Q: What does r²SCAN+rVV10 give for the δ-NbN(100)/Au(100) interface?
A: The work of separation is 1.87 J/m², the minimum interfacial distance is 2.50 angstrom and the ΔΦ (NbN relative to Au) is -1.86 eV.

Q: What does r²SCAN+rVV10 give for the YRh2(111)/ZrRu(111) interface?
A: The work of separation is 3.60 J/m², the minimum interfacial distance is 2.56 angstrom and the ΔΦ (YRh2 relative to ZrRu) is -0.445 eV.

Task: estimate the r²SCAN+rVV10 result for the Sr2Nb2O7(010)/SnO2(100) interface.
Answer: work of separation 0.571 J/m², minimum interfacial distance 2.28 angstrom and dipole-induced potential shift at the interface -1.10 eV

Task: estimate the r²SCAN+rVV10 result for the Pd(111)/Ru(10-11) interface, coincidence cell 3.
Answer: work of separation 4.80 J/m², minimum interfacial distance 2.51 angstrom and ΔΦ (Pd relative to Ru) 0.290 eV

Q: What does r²SCAN+rVV10 give for the PbSe(110)/RbDyS2(10-14) interface?
A: The work of separation is 0.474 J/m², the minimum interfacial distance is 2.92 angstrom and the dipole-induced potential shift at the interface is 0.691 eV.

Q: What does r²SCAN+rVV10 give for the Au(111)/YOF(0001) interface (remark: this method failed a lab check: work of separation)?
A: The work of separation is 0.456 J/m².

Q: What does r²SCAN+rVV10 give for the AlInN2(100) [wurtzite (11-20)]/BaWO4(001) interface?
A: The work of separation is 1.91 J/m², the minimum interfacial distance is 1.85 angstrom and the dipole-induced potential shift at the interface is 1.23 eV.

Q: What does r²SCAN+rVV10 give for Fm-3m TiN(100) on F-43m TiPtGe(100) (remark: this method failed a lab check: work of separation)?
A: The work of separation is 1.73 J/m².

Task: estimate the r²SCAN+rVV10 result for the MgGeP2(001)/K3P(10-11) interface, coincidence cell 2.
Answer: work of separation 1.24 J/m², minimum interfacial distance 2.16 angstrom and dipole-induced potential shift at the interface 3.06 eV

Q: What does r²SCAN+rVV10 give for a W(110) coating on ε-TaN-structured TaN(10−11)?
A: The work of separation is 4.20 J/m², the work of adhesion (capped at twice the metal surface energy) is 4.20 J/m², the contact angle is 85.8 ° and the interfacial separation is 1.48 angstrom.

Task: estimate the r²SCAN+rVV10 result for the Mg(0001)/WSi2(001) interface.
Answer: work of separation 2.21 J/m², minimum interfacial distance 2.59 angstrom and ΔΦ (Mg relative to WSi2) -0.780 eV

Task: estimate the r²SCAN+rVV10 result for the cubic CdSe(110)/SnTe(100) interface, coincidence cell 2.
Answer: work of separation 0.327 J/m², minimum interfacial distance 2.98 angstrom and dipole-induced potential shift at the interface 0.675 eV